Crystal  Theory  Remark  Result
cubic ScAs(100) on a hexagonal Ru(10$\bar{1}$0) substrate  r2SCAN+rVV10  -  work of interfacial separation 3.27 J/m²; smallest cross-interface atomic separation 2.50 Å; contact potential difference -0.550 eV
orthorhombic PtGeSe(010) on a cubic TiCoSb(110) substrate, lattice match 2  r2SCAN+rVV10  -  work of interfacial separation 1.57 J/m²; smallest cross-interface atomic separation 2.29 Å; interface dipole potential 1.16 eV
R3m MoS2(0001) on Fm-3m HfO2(111)  r2SCAN+rVV10  -  work of interfacial separation 0.365 J/m²; smallest cross-interface atomic separation 3.10 Å; interface dipole potential -0.0480 eV
R3m KNO3(11-20) on P-4m2 Ga2AsP(100) [zincblende (110)]  r2SCAN+rVV10  -  work of interfacial separation 0.343 J/m²; smallest cross-interface atomic separation 2.13 Å; interface dipole potential -1.49 eV
P42/nmc HgI2(001) on Fmmm Cs2P3(001), fit 2  r2SCAN+rVV10  -  work of interfacial separation 0.447 J/m²; smallest cross-interface atomic separation 3.44 Å; interface dipole potential 4.37 eV
cubic ZnS(110) on a tetragonal Ba$_{4}$Sb$_{2}$O(001) substrate, lattice match 2  r2SCAN+rVV10  -  work of interfacial separation 0.860 J/m²; smallest cross-interface atomic separation 2.46 Å; interface dipole potential 1.42 eV
monoclinic BiVO$_{4}$(010) on an orthorhombic AlInN$_{2}$(010) [wurtzite (10-10)] substrate  r2SCAN+rVV10  -  work of interfacial separation 1.76 J/m²; smallest cross-interface atomic separation 2.10 Å; interface dipole potential 1.61 eV
Pm-3m Ni3Si(100) on P4/nmm BiOCl(001)  r2SCAN+rVV10  this method failed a lab check: work of separation  work of interfacial separation 0.806 J/m²
tetragonal Ga$_{2}$AsP(112) [zincblende (110)] on a pyroxene-type BiGaO$_{3}$(001) substrate  r2SCAN+rVV10  -  work of interfacial separation 1.09 J/m²; smallest cross-interface atomic separation 1.92 Å; interface dipole potential 0.288 eV
R-3m KNdS2(0001) on Pm-3m BaSnO3(100), fit 2  r2SCAN+rVV10  -  work of interfacial separation 0.715 J/m²; smallest cross-interface atomic separation 2.71 Å; interface dipole potential -2.46 eV
cubic YMg(110) on a tetragonal Ga$_{2}$AsP(100) [zincblende (110)] substrate  r2SCAN+rVV10  this method failed a lab check: work of separation  work of interfacial separation 2.40 J/m²
cubic LaP(100) on a cubic TiPtGe(110) substrate, lattice match 2  r2SCAN+rVV10  -  work of interfacial separation 1.80 J/m²; smallest cross-interface atomic separation 2.48 Å; interface dipole potential -0.647 eV
cubic BaF$_{2}$(111) on a rhombohedral Bi$_{2}$Te$_{2}$Se(0001) substrate  r2SCAN+rVV10  -  work of interfacial separation 0.300 J/m²; smallest cross-interface atomic separation 3.48 Å; interface dipole potential 0.0527 eV
Pm-3n Mo3Ge(110) on P-6m2 WC(11-20)  r2SCAN+rVV10  -  work of interfacial separation 5.45 J/m²; smallest cross-interface atomic separation 1.95 Å; contact potential difference -0.825 eV
tetragonal ZnGeAs$_{2}$(100) on a tetragonal Sr$_{2}$TiO$_{4}$(001) substrate  r2SCAN+rVV10  -  work of interfacial separation 1.04 J/m²; smallest cross-interface atomic separation 1.83 Å; interface dipole potential 2.70 eV
cubic ZrN(100) on an orthorhombic CaSO$_{4}$(010) substrate  r2SCAN+rVV10  this method failed a lab check: work of separation  work of interfacial separation 0.732 J/m²